DFT results

When MnRuFeAl (F-43m, #216) is calculated with DFT (PBEsol) (remark: not the ground state), the lowest ω_opt(Γ) (< 0 if imaginary) is 241.5 cm^-1.

We ran DFT (PBEsol) on HfCuGa2 (Cmcm, #63) (at 4 GPa) and found that its electronic density of states near the Fermi level (within about 0.2 eV) is 0.460 states/eV per atom.

When V6MnCo (Cmmm) (-0.75% biaxial strain in the (010) plane) is calculated with r2SCAN meta-GGA, the mean atomic volume is 12.1 Å³ per atom.

We ran rVV10 on MnNb2S4Se2 (P3m1) (spins ferromagnetic) and found that its formation enthalpy is -0.87 eV per atom.